Computed values

optB86b-vdW on r²SCAN geometries gives interstitial Li (Li_{i}) diffusion in TiSi2 in Cmcm (b > c > a) (remark: not checked against measurements) an Em in the (010) plane of 2.16 eV, a migration energy for three-dimensional diffusion of 2.74 eV and a highest saddle-point energy along the Li diffusion path relative to bulk Li of 4.10 eV. transition-state theory with Eckart tunneling on r²SCAN-D4//ωB97X-D3(BJ) predicts that the gas-phase oxidative addition Ru(acac)2(CO) + N2H4 → Ru(acac)2(NH2)2(CO) (acac: acetylacetonate) (remark: the same calculation in ωB97M-V missed its lab check on rates; spin-contaminated; may be far slower at low pressure; the pair may be trapped as a complex) has a log10 of the bimolecular rate constant in cm³/(molecule·s) at 100 °C (high-pressure limit) of -23.9, a log10 of the bimolecular rate constant in cm³/(molecule·s) at 200 °C (high-pressure limit) of -21.8, a log10 of the bimolecular rate constant in cm³/(molecule·s) at 300 °C (high-pressure limit) of -20.5 and a log10 of the bimolecular rate constant in cm³/(molecule·s) at 400 °C (high-pressure limit) of -19.5. TASK on r²SCAN+rVV10 geometries gives 2H-MoTe2 (P63/mmc) with 6.25% of the Te atoms replaced by As (1.6×10²¹ cm⁻³) (bulk layered host at its undoped r2SCAN+rVV10 lattice constants, regularly spaced neutral dopants, without spin-orbit effects) (remark: not checked against measurements; its carriers are neither clearly free nor bound) a shift of the conduction band minimum on doping, referenced to the host atomic cores of 0.076 eV, a spectral weight retained by the conduction band edge of 92 % and a CBM weight on As of 0.4 %. LAK on r²SCAN geometries gives an O atom (bonded to 2 Ga and 1 Zn; 1.61 Å from the defect) at interstitial H (charge -1; as a hydroxyl; nearest metals Zn at 2.2 Å, Zn at 2.4 Å, Ga at 2.5 Å, Ga at 3.0 Å and Ga at 3.0 Å) in amorphous Ga-Zn-O with Ga:Zn = 1:1 (remark: such values missed their lab check; a learned potential made the glass; metals trap two of the electrons; includes a lasting rearrangement of the glass) a ¹⁷O C_Q of -3.61 MHz. rev-vdW-DF2 gives the reaction HfCpCl3* → HfCpCl2* + Cl* on Si-terminated HfSi(210) (axes b < c < a) (remark: this method missed its lab check) an activation energy from the adsorbed reactant of 0.38 eV and an ETS − E(gas-phase reactant) of -2.00 eV. LAK on r²SCAN geometries gives an O atom (bonded to 2 In, 1 Ga and 1 Zn at 1.96 to 2.32 Å) in amorphous In-Ga-Zn oxide (In:Ga:Zn = 3:2:1) (defect-free, quenched sample 8) (remark: such values missed their lab check; a learned potential made the glass) a ¹⁷O C_Q of -2.39 MHz. DFT-r2SCAN predicts that an unsupported (111) film with a thickness of 1.91 nm, made of TaN in Fm-3m (15 atomic layers, symmetric Ta termination) has a relaxed interlayer distance between layers 1 and 2 from the top of 1.168 Å, a relaxed interlayer distance between layers 2 and 3 from the top of 1.230 Å and a relaxed interlayer distance between layers 3 and 4 from the top of 1.289 Å. HSE06 on r²SCAN+rVV10 geometries gives zinc blende GaN co-doped with 4.17% Sr and 4.17% Si on the cation sites (no applied stress, one SQS realization with cell contents Ga44Sr2Si2N48) (remark: this method missed its lab check) a calculated Eg (counting any defect levels) of 2.3 eV. r²SCAN ΔSCF on r²SCAN+rVV10 geometries gives an O atom (bonded to C) of intact adsorbed tricarbonyl(1,3-cyclohexadiene)ruthenium on bare W(110) (coverage 0.88 per nm²) (remark: not checked against measurements; partly dissociated, with a bond stretched by over 18%; a charge-transfer final state, so the main line may lie higher) a core-level O 1s binding-energy shift (relative to O bonded to C in gaseous Ru(chd)(CO)3, after adding the adsorbate-free surface's work function) of -1.71 eV and a final-state (screening) part of the O 1s shift (relative to O bonded to C in gaseous Ru(chd)(CO)3, after adding the adsorbate-free surface's work function) of -2.10 eV. r²SCAN+rVV10 predicts that a free-standing (001) film of 10 cation layers cut from rutile (P42/mnm) TiO2 (2×2 cell, with 2 × (O replaced by 2 Cl) on each face per 84 Å² cell) (remark: not checked against measurements) has an E_surf (mean of both faces, relative to the crystal and free HCl and H2O at 0 K) of 1.0 J m-2, a reaction energy relative to the bare film per O replaced by 2 Cl, consuming HCl and releasing H2O (negative if favorable) of -1.830 eV, a vacuum-level difference ΔE_vac between the two sides (absolute value) of 0.01 eV and a change in ionization potential relative to the bare film (from the bulk VBM, averaged over both surfaces) of 2.17 eV. DFT-PBEsol gives a single Sb adatom on Rh(110) an energy change on swapping places with a surface atom of 0.869 eV. DFT-HSE06 gives Cl on O's site next to Zn on Ga's site in β-Ga2O3 in C2/m (charge +1, spin 1/2, on the Ga site with 4 O at a mean 1.84 Å and the O site with 3 Ga at a mean 1.91 Å, about C1 symmetry, nucleus: Ga with 6 O at 1.92 to 2.08 Å, 2.01 Å from the atom with the most spin) (remark: the isotropic part lacks core polarization) an isotropic hf interaction constant a of ⁶⁹Ga of -48.1 MHz and an axial hyperfine coupling constant b of ⁶⁹Ga (with A∥ = a + 2b) of -0.15 MHz. transition-state theory on RPBE//r²SCAN+rVV10 predicts that the etch step (*O)SiF3 + HF(g) → *OH + SiF4(g) (HF breaking the last Si-O back bond, with a neighbouring group of the surface as the proton's relay; once the site has reacted with 2 HF; the site also has a dative bond to *NH2) on amorphous Si2N2O with 1.7 NH2, 3.4 OH and 3.4 NH per nm² (at the Si that starts bonded to F at 1.64, F at 1.64, F at 1.67, N at 1.74 and O at 1.77 Å, whose 1.77 Å bond breaks, 1.18 nm² cell) (remark: r2SCAN+rVV10 missed its lab check on barriers; a higher saddle may lie on the way; its edge-sharing tetrahedra may be unusually reactive; one patch of a glass that a learned potential made; one site of one small amorphous model; other bonds change too; the reference surface relaxed to a lower form; the surface is metastable, as it has a lower form) has a log₁₀[r(1 Torr, 250 °C)/s⁻¹] for reaction from the gas phase (r per free site) of -8.5, a log₁₀[r(1 Torr, 600 °C)/s⁻¹] for reaction from the gas phase (r per free site) of -4.2, a log base 10 of the per-second reaction rate constant of the adsorbed species at 25 °C of -10.8 and a log base 10 of the per-second reaction rate constant of the adsorbed species at 250 °C of -0.9. transition-state theory on r²SCAN+rVV10 gives the etch step CHF3(g) → CHF2 (on 1 O and 1 Ti) + F (on 1 Ti) (CHF3 breaking its C-F bond) on (001)-oriented tetragonal SrTiO3 with a clean TiO2-terminated surface (1.21 nm² surface cell) (remark: not checked against measurements) a log10 of the rate of passing over the activation barrier in s⁻¹ per available site, gas reactant at 1 Torr, 25 °C of -11.7, a log10 of the rate of passing over the activation barrier in s⁻¹ per available site, gas reactant at 1 Torr, 250 °C of -6.2, a log10 of the rate of passing over the activation barrier in s⁻¹ per available site, gas reactant at 1 Torr, 600 °C of -3.0, a log10 of the kinetic constant in s⁻¹ for the adsorbed molecule passing over the barrier at 25 °C of -10.3, a log10 of the kinetic constant in s⁻¹ for the adsorbed molecule passing over the barrier at 250 °C of -0.6 and a log10 of the kinetic constant in s⁻¹ for the adsorbed molecule passing over the barrier at 600 °C of 4.6. RPBE gives Mn in place of Si at the Σ = 5 (310) symmetric tilt grain boundary (tilt axis [001]) in fluorite NiSi2 (0.92 nm² per solute atom) (remark: not checked against measurements; may depend strongly on the coverage; the fracture surfaces are metastable; the cut leaves faces that lie above the crystal's plain ones) a Rice-Wang strengthening energy per solute atom (positive = strengthening, negative = embrittling), solute left at its as-cleaved site of 0.32 eV. DFT-PBEsol predicts that HfC in Fm-3m ([110] tensile deformation with full transverse and shear relaxation) (remark: the same calculation in r2SCAN missed its lab check; in r2SCAN an instability sets in before the peak) has a theoretical tensile strength, taken at the first true-stress peak of 59.3 GPa. rev-vdW-DF2 gives the decomposition step of surface-bound cyclic C(CF3)CHC(CF3)OSiHO to cyclic C(CF3)CHC(CF3)OSiO plus adsorbed H on Cu(111) (remark: not checked against measurements) a reaction energy E_rxn, non-interacting separate adsorbates of 0.27 eV. DFT-r2SCAN gives Si on Hf's site next to W on Hf's site in HfZrO4 in Pc (polar orthorhombic phase, Hf and Zr in alternate (001) planes, charge +2) (remark: such values missed their lab check) an O 1s BE(defective) − BE(pristine), initial state only, single atom, higher-valued of 2 kinds of site at 2.9 Å from the defect centre of 0.74 eV, an initial-state ΔEB(O 1s), defective minus perfect crystal, for a single atom 3.2 Å from the defect centre (lower signed value of 2 site types there) of 0.65 eV, an O 1s BE(defective) − BE(pristine), initial state only, single atom, higher-valued of 2 kinds of site at 3.2 Å from the defect centre of 0.97 eV, a defect-induced change in the 1s binding energy of one oxygen atom 3.4 Å from the center of the defect (initial-state model, relative to the perfect crystal) of 0.28 eV, a defect-induced change in the 1s binding energy of one oxygen atom 3.6 Å from the center of the defect (initial-state model, relative to the perfect crystal) of 0.70 eV and a defect-induced change in the 1s binding energy of one oxygen atom 3.8 Å from the center of the defect (initial-state model, relative to the perfect crystal) of 1.36 eV. DFT-r2SCAN gives Cl migration by the interstitial mechanism in Ti2AlN in P63/mmc (remark: not checked against measurements) a migration energy for three-dimensional diffusion excluding zero-point energy of 5.17 eV and an activation barrier for 3D migration including zero-point vibrational energy of 5.17 eV. ωB97M-V//r²SCAN+rVV10 gives the reaction OH* + AcOH → OAc* + H2O (surface group's replacement) on hydroxylated hexagonal La2O3(0001) surface with 10.0 OH/nm² (1.20 nm² surface cell) (remark: not checked against measurements; no saddle was found; the product isn't quite the equation's) a maximum uphill energy along the full pathway through desorption, from any state to any later one of 0.30 eV. r²SCAN+rVV10//rev-vdW-DF2 gives *CH2CH → *CH2C + *H on the Hf/N-terminated HfN(100) facet (remark: not checked against measurements) a reaction energy E_rxn, non-interacting separate adsorbates of 0.43 eV. DD-PBE0 on HSE06 geometries predicts that a nearest-neighbor B_{N}–Al_{B} pair in hexagonal BN (at the measured lattice, charge +1, spin 1/2, about Cs symmetry, nucleus: N with 3 B at 1.51 Å and 1 Al at 1.99 Å, 3.87 Å from the atom with the most spin) has a ¹⁴N isotropic hyperfine coupling constant of 2.99 MHz, a ¹⁴N anisotropic hyperfine constant b (A∥ = a + 2b) of 0.69 MHz, a ¹⁴N quadrupole coupling constant e²qQ/h of 0.34 MHz and a net unpaired spin inside the atomic Voronoi polyhedron of 0.011 electrons. PBEsol ΔSCF on r²SCAN+rVV10 geometries predicts that a Cl atom (bonded to Sn; accepting an H bond from O; one of 2 alike) of intact adsorbed SnCl2 on SiO2(101) (α-cristobalite, single SiOH: 4.9 nm⁻²) (surface coverage 0.61 nm⁻²) (remark: not checked against measurements) has a Cl 2p3/2 core-level shift (CLS) from the line of Cl bound to Sn in gas-phase SnCl2 of -0.82 eV. r²SCAN-D4//ωB97X-D3(BJ) gives the gas-phase dissociative electron attachment e⁻ + NbF4(OtBu) → NbF3(OtBu)⁻ + F (remark: not checked against measurements) a minimum energy thermochemically required for the reaction at 0 K of 4.65 eV.